Simulation summary

Crystal	Space group	Method	Result
Sr3IrSn3 intermetallic	C2/m, no. 12	r²SCAN	ρλ figure of merit along the worst transport axis 102 ×10⁻¹⁶ Ω m²
lanthanum nickel rhodium germanide (La2Ni3RhGe4)	P-4m2, no. 115	r²SCAN	ρλ figure of merit along the worst transport axis 41.1 ×10⁻¹⁶ Ω m²; spin polarization of the current 6 %